Relaxed structures from a DFT study of the Os vacancy at the I2 stacking fault on (0001) in Os (P63/mmc)

They can include metastable forms and reference structures, such as a clean host or a free molecule. Learned potentials proposed many of the starting structures, and made any amorphous part.

A guest at one site (Os143), relaxed in r2SCAN:
143
Lattice="8.2144 -4.7426 0 0 9.4852 0 -1.3691 -0.7904 25.9871" pbc="T T T"
Os 6.845 -3.953 2.117
Os 2.737 -1.581 2.115
Os 5.476 -1.582 2.122
Os 1.368 0.79 2.129
Os 4.106 0.79 2.116
Os 6.844 0.79 2.12
Os -0.001 3.161 2.115
Os 2.737 3.161 2.116
Os 5.475 3.161 2.119
Os 1.368 5.533 2.122
Os 4.106 5.532 2.12
Os -0.001 7.905 2.117
Os 4.106 -2.372 4.281
Os 6.845 -2.372 4.292
Os -0.001 -0.001 4.276
Os 2.738 -0.001 4.277
Os 5.475 -0.001 4.28
Os 1.368 2.371 4.277
Os 4.105 2.37 4.292
Os 6.844 2.37 4.281
Os -0.001 4.742 4.281
Os 2.737 4.741 4.28
Os 5.475 4.742 4.281
Os 1.368 7.114 4.292
Os 1.368 0.79 6.447
Os 6.845 0.791 6.445
Os 4.107 5.532 6.445
Os 6.853 -3.959 6.452
Os 2.739 -1.571 6.451
Os 5.478 -1.583 6.46
Os 4.099 0.783 6.454
Os 0.009 3.158 6.451
Os 2.728 3.158 6.454
Os 5.474 3.16 6.457
Os 1.369 5.536 6.46
Os -0.002 7.914 6.452
Os 4.113 -2.375 8.582
Os 6.864 -2.382 8.602
Os 0.026 0.015 8.6
Os 2.713 0.016 8.603
Os 5.484 -0.002 8.581
Os 1.37 2.342 8.603
Os 4.09 2.361 8.602
Os 6.84 2.368 8.581
Os 0 4.749 8.582
Os 5.471 4.74 8.581
Os 2.74 4.751 8.581
Os 1.369 7.136 8.602
Os 5.467 -1.583 10.744
Os 6.842 0.79 10.737
Os 5.477 3.162 10.744
Os 1.362 5.526 10.744
Os 4.105 5.53 10.737
Os 6.81 -3.971 10.751
Os 2.768 -1.599 10.75
Os 4.131 0.77 10.751
Os -0.001 3.197 10.75
Os 2.732 3.193 10.751
Os -0.034 7.884 10.751
Os 5.496 -3.151 13.002
Os 1.372 -0.821 12.998
Os 4.082 -0.772 12.974
Os 6.85 -0.804 13.002
Os -0.025 1.599 12.998
Os 2.769 1.599 12.997
Os 5.466 1.591 13.002
Os 1.372 3.921 12.974
Os 4.111 3.938 13.002
Os 6.88 3.972 12.976
Os 0.02 6.335 13.002
Os 2.728 6.334 13.002
Os 6.854 -2.376 15.14
Os 4.098 2.366 15.141
Os 1.369 7.124 15.14
Os 4.11 -2.371 15.158
Os 0.005 0.003 15.154
Os 2.732 0.003 15.152
Os 5.476 -0.004 15.159
Os 1.369 2.365 15.152
Os 6.841 2.372 15.158
Os 0.002 4.745 15.158
Os 2.735 4.744 15.159
Os 5.475 4.739 15.158
Os 5.478 -3.162 17.296
Os 1.369 -0.789 17.3
Os 4.105 -0.789 17.291
Os 6.846 -0.791 17.295
Os 0.002 1.58 17.3
Os 2.736 1.58 17.3
Os 5.475 1.58 17.295
Os 1.369 3.95 17.291
Os 4.106 3.952 17.295
Os 6.848 3.954 17.291
Os 0.001 6.325 17.296
Os 2.738 6.324 17.295
Os 4.109 -2.371 19.47
Os 6.846 -2.371 19.463
Os 0.001 0 19.472
Os 2.739 0 19.469
Os 5.477 0 19.47
Os 1.37 2.372 19.469
Os 4.109 2.372 19.463
Os 6.846 2.372 19.468
Os 0.001 4.744 19.47
Os 2.739 4.743 19.47
Os 5.477 4.743 19.468
Os 1.37 7.114 19.463
Os 5.477 -3.162 21.63
Os 1.37 -0.79 21.631
Os 4.108 -0.79 21.624
Os 6.846 -0.79 21.629
Os 0.001 1.582 21.631
Os 2.739 1.581 21.632
Os 5.477 1.581 21.628
Os 1.37 3.953 21.624
Os 4.108 3.953 21.628
Os 6.847 3.953 21.626
Os 0.001 6.324 21.63
Os 2.739 6.324 21.629
Os 4.108 -2.371 23.788
Os 6.846 -2.371 23.783
Os 0 0 23.793
Os 2.739 0 23.786
Os 5.476 0 23.788
Os 1.369 2.372 23.786
Os 4.107 2.371 23.783
Os 6.845 2.371 23.786
Os 0 4.743 23.788
Os 2.738 4.742 23.788
Os 5.476 4.742 23.786
Os 1.37 7.114 23.783
Os 1.369 -0.791 25.948
Os 4.107 -0.791 25.949
Os 0 1.581 25.948
Os 1.369 3.952 25.949
Os 6.845 3.952 25.945
Os 5.476 -3.162 25.951
Os 6.845 -0.79 25.951
Os 2.738 1.581 25.953
Os 5.476 1.581 25.95
Os 4.107 3.952 25.95
Os 0 6.324 25.951
Os 2.738 6.323 25.951

A guest at one site (Os143), relaxed in r2SCAN:
143
Lattice="8.2144 -4.7426 0 0 9.4852 0 -1.3691 -0.7904 25.9871" pbc="T T T"
Os 6.843 -3.951 2.117
Os 2.736 -1.58 2.132
Os 5.476 -1.581 2.121
Os 1.371 0.792 2.115
Os 4.106 0.791 2.121
Os 6.845 0.791 2.119
Os -0.001 3.159 2.132
Os 2.738 3.161 2.121
Os 5.478 3.163 2.133
Os 1.368 5.533 2.121
Os 4.107 5.533 2.119
Os -0.001 7.902 2.117
Os 4.104 -2.371 4.291
Os 6.843 -2.376 4.28
Os -0.001 0 4.284
Os 2.734 0.005 4.281
Os 5.476 0 4.282
Os 1.371 2.366 4.281
Os 4.108 2.372 4.29
Os 6.851 2.371 4.282
Os -0.001 4.74 4.291
Os 2.737 4.742 4.282
Os 5.478 4.747 4.282
Os 1.363 7.114 4.28
Os 6.874 -3.971 6.436
Os 5.473 -1.578 6.448
Os 1.34 0.774 6.436
Os 4.111 0.791 6.448
Os 6.843 0.787 6.448
Os 2.741 3.165 6.448
Os 1.37 5.528 6.448
Os 4.103 5.533 6.448
Os -0.002 7.939 6.436
Os 2.723 -1.572 6.457
Os 0 3.144 6.457
Os 5.492 3.171 6.458
Os 4.106 -2.369 8.584
Os 6.856 -2.389 8.583
Os 2.716 0 8.584
Os 5.477 0.001 8.583
Os 1.358 2.352 8.584
Os 4.11 2.373 8.583
Os 6.857 2.392 8.585
Os 0.001 4.741 8.584
Os 2.739 4.743 8.583
Os 5.5 4.743 8.585
Os 1.359 7.132 8.583
Os 2.712 -1.574 10.723
Os 5.473 -1.593 10.742
Os 4.097 0.798 10.743
Os 6.851 0.79 10.743
Os -0.007 3.136 10.723
Os 2.739 3.149 10.743
Os 5.489 3.169 10.723
Os 1.357 5.537 10.742
Os 4.11 5.538 10.743
Os 6.83 -3.945 10.772
Os 1.382 0.798 10.775
Os -0.002 7.888 10.772
Os 5.496 -3.174 12.958
Os 1.363 -0.781 12.997
Os 4.123 -0.788 13
Os 6.845 -0.774 12.999
Os 0.005 1.571 12.997
Os 2.715 1.567 12.957
Os 5.477 1.572 12.998
Os 1.379 3.964 13
Os 4.1 3.957 12.998
Os 6.858 3.96 13.003
Os -0.001 6.347 12.958
Os 2.752 6.315 12.999
Os 5.476 0 15.149
Os 2.738 4.742 15.149
Os 4.104 -2.37 15.159
Os 6.842 -2.372 15.159
Os 0 0 15.166
Os 2.738 0.001 15.158
Os 1.37 2.371 15.158
Os 4.108 2.372 15.161
Os 6.846 2.37 15.158
Os -0.001 4.739 15.159
Os 5.475 4.744 15.158
Os 1.367 7.111 15.159
Os 5.475 -3.16 17.296
Os 1.37 -0.792 17.298
Os 4.107 -0.791 17.303
Os 6.846 -0.791 17.302
Os -0.001 1.583 17.298
Os 2.74 1.582 17.295
Os 5.475 1.581 17.299
Os 1.368 3.952 17.303
Os 4.107 3.951 17.299
Os 6.843 3.951 17.303
Os 0.001 6.322 17.296
Os 2.738 6.324 17.302
Os 4.108 -2.371 19.47
Os 6.846 -2.371 19.473
Os 0 0 19.466
Os 2.738 0.002 19.469
Os 5.477 0.001 19.461
Os 1.37 2.371 19.469
Os 4.109 2.372 19.473
Os 6.846 2.373 19.469
Os 0.001 4.743 19.47
Os 2.739 4.743 19.461
Os 5.478 4.743 19.469
Os 1.37 7.115 19.473
Os 5.477 -3.161 21.627
Os 1.369 -0.79 21.631
Os 4.108 -0.79 21.632
Os 6.845 -0.79 21.632
Os 0.001 1.581 21.631
Os 2.739 1.581 21.628
Os 5.477 1.581 21.63
Os 1.37 3.953 21.632
Os 4.108 3.953 21.63
Os 6.846 3.953 21.642
Os 0.001 6.324 21.627
Os 2.739 6.323 21.632
Os 4.107 -2.371 23.79
Os 6.845 -2.371 23.792
Os 0.002 0.001 23.783
Os 2.738 0 23.788
Os 5.476 0 23.786
Os 1.369 2.371 23.788
Os 4.108 2.372 23.793
Os 6.846 2.37 23.785
Os 0.001 4.742 23.79
Os 2.738 4.743 23.786
Os 5.476 4.743 23.785
Os 1.369 7.113 23.792
Os 5.476 -3.161 25.945
Os 1.369 -0.79 25.946
Os 0 1.58 25.946
Os 5.476 1.581 25.946
Os 4.108 3.952 25.946
Os 0 6.323 25.945
Os 4.107 -0.79 25.953
Os 6.845 -0.791 25.953
Os 2.739 1.581 25.951
Os 1.369 3.952 25.953
Os 6.846 3.952 25.959
Os 2.737 6.324 25.953

A guest at one site (Os143), relaxed in r2SCAN:
143
Lattice="8.2144 -4.7426 0 0 9.4852 0 -1.3691 -0.7904 25.9871" pbc="T T T"
Os 6.849 -3.957 2.125
Os 2.739 -1.575 2.124
Os 5.478 -1.582 2.129
Os 1.368 0.79 2.124
Os 4.103 0.785 2.124
Os 6.845 0.79 2.12
Os 0.005 3.16 2.124
Os 2.732 3.161 2.124
Os 5.474 3.161 2.128
Os 1.369 5.535 2.129
Os 4.107 5.532 2.12
Os -0.003 7.91 2.125
Os 4.111 -2.373 4.279
Os 6.858 -2.38 4.293
Os 0.026 0.015 4.274
Os 2.71 0.016 4.273
Os 5.48 -0.002 4.28
Os 1.369 2.339 4.273
Os 4.094 2.364 4.292
Os 6.841 2.369 4.279
Os 0 4.747 4.279
Os 2.738 4.747 4.28
Os 5.472 4.74 4.279
Os 1.368 7.129 4.293
Os 6.862 -3.954 6.446
Os 2.735 -1.568 6.446
Os 5.476 -1.581 6.445
Os 4.092 0.789 6.445
Os 6.845 0.791 6.442
Os 2.73 3.149 6.445
Os 0.009 3.152 6.446
Os 5.477 3.162 6.446
Os 1.369 5.533 6.445
Os 4.108 5.533 6.442
Os 0.007 7.919 6.446
Os 4.115 -2.375 8.581
Os 6.858 -2.377 8.568
Os 0.039 0.023 8.584
Os 2.699 0.026 8.583
Os 5.484 -0.003 8.582
Os 1.372 2.324 8.583
Os 4.097 2.366 8.567
Os 6.84 2.368 8.582
Os 5.47 4.74 8.582
Os 0.001 4.751 8.581
Os 2.739 4.751 8.582
Os 1.371 7.128 8.568
Os 6.846 -3.978 10.736
Os 2.754 -1.567 10.738
Os 5.461 -1.576 10.733
Os 4.1 0.763 10.734
Os 6.839 0.787 10.742
Os 0.02 3.168 10.738
Os 2.711 3.17 10.734
Os 5.485 3.167 10.737
Os 1.366 5.517 10.733
Os 4.101 5.529 10.742
Os -0.023 7.918 10.736
Os 1.362 0.786 10.751
Os 5.493 -3.156 12.994
Os 1.374 -0.809 13.001
Os 4.108 -0.787 12.99
Os 6.853 -0.8 12.993
Os -0.014 1.594 13.001
Os 2.76 1.593 13.002
Os 5.468 1.587 12.992
Os 4.108 3.942 12.992
Os 1.372 3.951 12.99
Os 6.848 3.954 12.991
Os 0.013 6.336 12.994
Os 2.733 6.335 12.993
Os 4.106 -2.373 15.158
Os 6.843 -2.371 15.159
Os 0 0 15.158
Os 2.737 -0.001 15.155
Os 5.476 -0.001 15.159
Os 1.368 2.37 15.155
Os 4.107 2.371 15.159
Os 6.844 2.369 15.157
Os -0.002 4.743 15.158
Os 2.737 4.743 15.159
Os 5.474 4.742 15.157
Os 1.368 7.112 15.159
Os 5.476 -3.164 17.301
Os 1.368 -0.79 17.301
Os 4.106 -0.791 17.297
Os 6.845 -0.79 17.301
Os 0 1.58 17.301
Os 2.736 1.58 17.301
Os 5.476 1.58 17.299
Os 1.368 3.952 17.297
Os 4.106 3.953 17.299
Os 6.846 3.952 17.297
Os -0.002 6.324 17.301
Os 2.739 6.323 17.301
Os 4.108 -2.37 19.471
Os 6.846 -2.371 19.469
Os 0 0 19.479
Os 2.74 0 19.47
Os 5.476 0 19.471
Os 1.37 2.373 19.47
Os 4.108 2.372 19.469
Os 6.845 2.373 19.47
Os 0.002 4.743 19.471
Os 2.738 4.743 19.471
Os 5.477 4.742 19.47
Os 1.37 7.115 19.469
Os 5.476 -3.162 21.634
Os 1.37 -0.79 21.631
Os 4.108 -0.791 21.633
Os 6.846 -0.789 21.633
Os 0.001 1.582 21.631
Os 2.739 1.581 21.635
Os 5.477 1.581 21.633
Os 1.369 3.953 21.633
Os 4.108 3.952 21.633
Os 6.846 3.953 21.63
Os 0 6.323 21.634
Os 2.74 6.324 21.633
Os 4.108 -2.371 23.792
Os 6.846 -2.371 23.786
Os 0 0 23.798
Os 2.738 0 23.786
Os 5.476 0 23.792
Os 1.369 2.371 23.786
Os 4.107 2.371 23.791
Os 6.845 2.372 23.787
Os 0 4.743 23.792
Os 2.738 4.743 23.792
Os 5.477 4.742 23.787
Os 1.37 7.114 23.786
Os 1.371 -0.791 25.949
Os 0 1.583 25.949
Os 6.844 3.951 25.948
Os 5.478 -3.163 25.96
Os 4.106 -0.791 25.954
Os 6.846 -0.79 25.954
Os 2.736 1.58 25.961
Os 5.477 1.581 25.953
Os 1.369 3.952 25.954
Os 4.108 3.952 25.953
Os 0 6.325 25.96
Os 2.738 6.324 25.954

A guest at one site (Os143), relaxed in r2SCAN:
143
Lattice="8.2144 -4.7426 0 0 9.4852 0 -1.3691 -0.7904 25.9871" pbc="T T T"
Os 6.862 -3.953 2.116
Os 2.73 -1.567 2.116
Os 5.474 -1.581 2.115
Os 4.09 0.79 2.116
Os 6.844 0.79 2.116
Os 0.008 3.148 2.116
Os 2.729 3.147 2.116
Os 5.476 3.162 2.115
Os 1.368 5.531 2.115
Os 4.106 5.532 2.116
Os 0.008 7.919 2.116
Os 4.109 -2.374 4.272
Os 6.858 -2.379 4.258
Os 0.025 0.014 4.281
Os 2.711 0.015 4.281
Os 5.479 -0.002 4.273
Os 1.368 2.34 4.281
Os 4.093 2.363 4.258
Os 6.841 2.369 4.273
Os -0.001 4.746 4.272
Os 2.738 4.746 4.273
Os 5.472 4.74 4.273
Os 1.368 7.129 4.258
Os 6.849 -3.955 6.437
Os 2.739 -1.576 6.438
Os 5.479 -1.583 6.429
Os 1.368 0.79 6.436
Os 4.103 0.787 6.437
Os 6.846 0.791 6.44
Os 0.005 3.16 6.438
Os 2.733 3.16 6.437
Os 5.474 3.16 6.431
Os 1.369 5.536 6.429
Os 4.108 5.533 6.44
Os -0.001 7.909 6.437
Os 4.108 -2.371 8.578
Os 6.846 -2.371 8.572
Os -0.002 -0.001 8.584
Os 2.74 -0.001 8.584
Os 5.476 0 8.578
Os 1.369 2.373 8.584
Os 4.107 2.371 8.571
Os 6.847 2.372 8.578
Os 0.001 4.743 8.578
Os 2.738 4.742 8.578
Os 5.478 4.743 8.578
Os 1.37 7.115 8.572
Os 6.842 -3.959 10.748
Os 2.737 -1.582 10.748
Os 5.471 -1.581 10.739
Os 1.363 0.787 10.735
Os 4.106 0.785 10.747
Os 6.84 0.787 10.74
Os -0.002 3.162 10.748
Os 2.733 3.163 10.747
Os 5.473 3.16 10.742
Os 1.366 5.528 10.739
Os 4.101 5.53 10.74
Os -0.007 7.905 10.748
Os 5.484 -3.161 13
Os 1.377 -0.795 12.999
Os 4.109 -0.788 12.995
Os 6.852 -0.792 12.998
Os 0 1.59 12.999
Os 2.744 1.584 13.002
Os 5.478 1.586 12.997
Os 1.372 3.952 12.995
Os 4.112 3.951 12.997
Os 6.846 3.953 12.994
Os 0.004 6.33 13
Os 2.74 6.33 12.998
Os 4.107 -2.372 15.162
Os 6.845 -2.372 15.161
Os -0.001 0 15.168
Os 2.737 0 15.162
Os 5.476 -0.001 15.162
Os 1.369 2.371 15.162
Os 4.106 2.371 15.162
Os 6.845 2.371 15.161
Os -0.001 4.743 15.162
Os 2.737 4.743 15.162
Os 5.476 4.742 15.161
Os 1.368 7.114 15.161
Os 5.475 -3.162 17.307
Os 1.369 -0.79 17.302
Os 4.107 -0.791 17.304
Os 6.845 -0.79 17.305
Os 0 1.581 17.302
Os 2.738 1.581 17.306
Os 5.477 1.58 17.304
Os 1.369 3.953 17.304
Os 4.107 3.953 17.304
Os 6.845 3.952 17.301
Os -0.001 6.323 17.307
Os 2.739 6.323 17.305
Os 4.109 -2.371 19.476
Os 6.847 -2.371 19.469
Os 0.001 0 19.484
Os 2.739 0 19.47
Os 5.477 0.001 19.477
Os 1.37 2.372 19.47
Os 4.108 2.372 19.475
Os 6.846 2.373 19.47
Os 0.001 4.744 19.476
Os 2.739 4.743 19.477
Os 5.478 4.743 19.47
Os 1.37 7.115 19.469
Os 5.478 -3.162 21.646
Os 1.372 -0.791 21.632
Os 4.108 -0.789 21.636
Os 6.846 -0.79 21.637
Os 0.001 1.583 21.632
Os 2.737 1.58 21.646
Os 5.478 1.581 21.636
Os 1.37 3.952 21.636
Os 4.108 3.953 21.636
Os 6.845 3.952 21.632
Os 0.001 6.325 21.646
Os 2.738 6.324 21.637
Os 4.109 -2.372 23.801
Os 6.851 -2.372 23.793
Os 0 0 23.795
Os 2.735 -0.005 23.793
Os 5.476 0 23.793
Os 1.363 2.371 23.793
Os 4.106 2.371 23.799
Os 6.843 2.377 23.794
Os 0.001 4.745 23.801
Os 2.738 4.743 23.793
Os 5.48 4.738 23.794
Os 1.371 7.12 23.793
Os -1.341 -0.774 25.943
Os 1.342 -0.774 25.943
Os 0.001 1.549 25.943
Os 5.489 -3.17 25.964
Os 4.112 -0.792 25.951
Os 6.846 -0.786 25.951
Os 2.724 1.573 25.963
Os 5.473 1.579 25.951
Os 1.37 3.957 25.951
Os 4.103 3.95 25.951
Os 0 6.339 25.964
Os 2.742 6.322 25.951

A guest at one site (Os143), relaxed in r2SCAN:
143
Lattice="8.2144 -4.7426 0 0 9.4852 0 -1.3691 -0.7904 25.9871" pbc="T T T"
Os 6.872 -3.97 2.118
Os 2.724 -1.573 2.098
Os 5.471 -1.579 2.113
Os 1.34 0.773 2.117
Os 4.111 0.793 2.113
Os 6.844 0.785 2.113
Os 0 3.146 2.098
Os 2.742 3.163 2.113
Os 5.489 3.169 2.099
Os 1.368 5.528 2.113
Os 4.102 5.535 2.113
Os -0.002 7.936 2.118
Os 4.104 -2.371 4.262
Os 6.842 -2.378 4.269
Os -0.001 0 4.266
Os 2.733 0.005 4.268
Os 5.475 0 4.27
Os 1.371 2.365 4.268
Os 4.108 2.372 4.264
Os 6.851 2.371 4.269
Os -0.001 4.74 4.262
Os 2.737 4.742 4.27
Os 5.478 4.748 4.269
Os 1.362 7.114 4.269
Os 6.844 -3.952 6.442
Os 2.737 -1.58 6.43
Os 5.477 -1.58 6.438
Os 1.37 0.791 6.443
Os 4.107 0.789 6.439
Os 6.845 0.791 6.439
Os 0 3.161 6.43
Os 2.737 3.162 6.439
Os 5.478 3.163 6.431
Os 1.37 5.533 6.438
Os 4.108 5.533 6.439
Os 0 7.903 6.442
Os 4.107 -2.371 8.58
Os 6.845 -2.372 8.585
Os 0.001 0 8.574
Os 2.738 0.001 8.584
Os 5.477 0 8.579
Os 1.37 2.371 8.584
Os 4.108 2.372 8.581
Os 6.846 2.372 8.585
Os 0 4.742 8.58
Os 2.739 4.743 8.579
Os 5.477 4.743 8.585
Os 1.368 7.114 8.585
Os 6.839 -3.951 10.746
Os 2.732 -1.584 10.741
Os 5.473 -1.583 10.742
Os 4.102 0.789 10.743
Os 6.842 0.789 10.744
Os -0.006 3.158 10.741
Os 2.734 3.158 10.743
Os 5.469 3.158 10.74
Os 1.365 5.531 10.742
Os 4.105 5.531 10.744
Os -0.002 7.898 10.746
Os 1.367 0.789 10.751
Os 5.479 -3.161 12.999
Os 1.372 -0.786 13
Os 4.113 -0.787 13.002
Os 6.848 -0.785 13.002
Os 0.006 1.581 13
Os 2.739 1.581 12.999
Os 5.482 1.58 13.001
Os 1.375 3.955 13.002
Os 4.109 3.957 13.001
Os 6.851 3.956 13.011
Os 0.002 6.325 12.999
Os 2.744 6.323 13.002
Os 4.106 -2.371 15.165
Os 6.844 -2.371 15.165
Os 0 0 15.161
Os 2.738 0 15.164
Os 5.476 -0.001 15.163
Os 1.369 2.371 15.164
Os 4.107 2.371 15.166
Os 6.845 2.371 15.161
Os -0.001 4.741 15.165
Os 2.737 4.742 15.163
Os 5.476 4.743 15.161
Os 1.369 7.113 15.165
Os 5.476 -3.161 17.302
Os 1.369 -0.79 17.302
Os 4.107 -0.791 17.307
Os 6.845 -0.792 17.307
Os 0 1.581 17.302
Os 2.74 1.582 17.306
Os 5.476 1.581 17.302
Os 1.369 3.952 17.307
Os 4.107 3.952 17.302
Os 6.845 3.952 17.314
Os 0.001 6.323 17.302
Os 2.737 6.324 17.307
Os 4.108 -2.371 19.478
Os 6.847 -2.373 19.486
Os 0.004 0.002 19.471
Os 2.739 0.001 19.477
Os 5.478 0.002 19.477
Os 1.37 2.371 19.477
Os 4.11 2.373 19.487
Os 6.847 2.369 19.471
Os 0.001 4.743 19.478
Os 2.74 4.743 19.477
Os 5.475 4.745 19.471
Os 1.368 7.116 19.486
Os 5.476 -3.167 21.638
Os 1.366 -0.786 21.638
Os 4.108 -0.79 21.635
Os 6.846 -0.793 21.645
Os 0.003 1.576 21.638
Os 2.741 1.583 21.644
Os 5.483 1.583 21.639
Os 1.37 3.953 21.635
Os 4.112 3.957 21.639
Os 6.847 3.953 21.637
Os -0.004 6.326 21.638
Os 2.737 6.325 21.645
Os 4.103 -2.368 23.789
Os 6.845 -2.387 23.803
Os -0.027 -0.015 23.784
Os 2.743 0.002 23.789
Os 5.476 -0.005 23.789
Os 1.374 2.375 23.789
Os 4.121 2.379 23.803
Os 6.845 2.405 23.785
Os 0.001 4.738 23.789
Os 2.734 4.745 23.789
Os 5.505 4.725 23.785
Os 1.355 7.122 23.803
Os 5.481 -3.174 25.947
Os 1.354 -0.789 25.946
Os 4.107 -0.79 25.947
Os 6.845 -0.79 25.947
Os -0.007 1.567 25.946
Os 2.738 1.581 25.947
Os 5.484 1.593 25.947
Os 1.37 3.952 25.947
Os 4.121 3.953 25.947
Os -0.008 6.334 25.947
Os 2.738 6.323 25.947
